Simulation summary

CoPdSn₂ (space group P3̄m1, No. 164) / DFT (LDA) / enthalpy of formation -0.3 eV per atom
Y₃IrCu₂Al₃ (space group P6̄2m, No. 189) / DFT (LDA) (remark: doubtful: it includes the strain energy of another functional's geometry) / enthalpy of formation -0.6 eV per atom
B₅N₃PAs (space group Imm2, No. 44) / hybrid DFT (HSE06) / enthalpy of formation -0.3 eV per atom
Zr2CuB2 (space group Cmmm) / TM (remark: doubtful: it includes the strain energy of another functional's geometry) / enthalpy of formation -0.7 eV per atom
AgInTe2 (space group R3m) / MACE-MPA-0 (machine-learned potential) / enthalpy of formation -0.3 eV per atom; vs measured: AgInTe2 (I-42d): formation enthalpy = -0.3187 eV/atom
MoFe₂ScN (space group P4/mmm, No. 123) / TM / enthalpy of formation -0.2 eV per atom
Mg₄Mn₄SnSi₂Ge (space group I4mm, No. 107) / SCAN (remark: doubtful: it includes the strain energy of another functional's geometry) / enthalpy of formation -0.2 eV per atom
BeZn₃S₂Se₂ (space group Pm, No. 6) / DFT (LDA) (remark: doubtful: it includes the strain energy of another functional's geometry) / enthalpy of formation -0.8 eV per atom
KLiZnTe2 (space group P3m1) / hybrid DFT (HSE06) / enthalpy of formation -1.0 eV per atom
LuRu₃B₂ (space group P6/mmm, No. 191) / DFT (r2SCAN) / enthalpy of formation -0.5 eV per atom
MgYPdRh (space group F4̄3m, No. 216) / PET-OMAD-S (machine-learned potential) / enthalpy of formation -0.7 eV per atom
Ga₃AlAs₂N₂ (space group Cmm2, No. 35) / DFT-PBEsol / enthalpy of formation -0.2 eV per atom
TiRh₃ (space group Pm3̄m, No. 221) / r2SCAN+rVV10 (remark: doubtful: it includes the strain energy of another functional's geometry) / enthalpy of formation -0.7 eV per atom
ScInN₂ (space group Pmmn, No. 59) / DFT (r2SCAN) / enthalpy of formation -1.1 eV per atom
Mg₃HgO₄ (space group Imm2, No. 44) / optPBE-vdW / enthalpy of formation -2.2 eV per atom
Sn₃S₂Te₄ (space group P3m1, No. 156) / rVV10 / enthalpy of formation -0.2 eV per atom
Hf₂InAl (space group I4̄m2, No. 119) / DFT-PBEsol / enthalpy of formation -0.3 eV per atom
ScAgSe2 (space group P-421m) / PET-OMAD-S (machine-learned potential) / enthalpy of formation -1.1 eV per atom
ZrNb2CN2 (space group Imm2) / DFT-PBEsol / enthalpy of formation -1.2 eV per atom
BaCaC₄N₄S₄ (space group C2, No. 5) / vdW-DF-cx (remark: doubtful: it includes the strain energy of another functional's geometry) / enthalpy of formation -0.5 eV per atom
YScAg₄ (space group C2/m, No. 12) / DFT (r2SCAN) / enthalpy of formation -0.3 eV per atom
K₂PbSeSO₈ (space group R3m, No. 160) / MACE-MPA-0 (machine-learned potential) / enthalpy of formation -1.6 eV per atom
Mg₂Zn₃CdSe₆ (space group P1, No. 1) / DFT (r2SCAN) / enthalpy of formation -1.0 eV per atom
Sc₃Ru₂Cu (space group P4/mmm, No. 123) / TPSS (remark: doubtful: it includes the strain energy of another functional's geometry) / enthalpy of formation -0.5 eV per atom
Li₃SbSe₄ (space group I4̄2m, No. 121) / hybrid DFT (HSE06) / enthalpy of formation -0.9 eV per atom
Pb7S2Se3Te2 (space group R3m) / DFT (LDA) (remark: doubtful: it includes the strain energy of another functional's geometry) / enthalpy of formation -0.2 eV per atom
V3Li (space group Cmmm) / hybrid DFT (HSE06) / enthalpy of formation 0.1 eV per atom
SrAu3Ga2 (space group P6/mmm) / PET-OMAD-S (machine-learned potential) / enthalpy of formation -0.5 eV per atom
Cu2GaAl2 (space group P-3m1) / TM / enthalpy of formation -0.1 eV per atom
BaBeGeO4 (space group Cm) / MACE-MPA-0 (machine-learned potential) / enthalpy of formation -2.6 eV per atom
ZrAuGe2 (space group P4/nmm) / OFR2 / enthalpy of formation -0.4 eV per atom
TaW₂MoAs₄ (space group Pmm2, No. 25) / hybrid DFT (HSE06) (remark: doubtful: it includes the strain energy of another functional's geometry) / enthalpy of formation -0.2 eV per atom